Calculated properties

rhombohedral Ti3Au2C2 (titanium gold carbide) [R-3m] | PBEsol | bulk elastic modulus: 186 GPa
orthorhombic Zn2GaGeSiAs5 [C2221] | r²SCAN+rVV10 | bulk elastic modulus: 76 GPa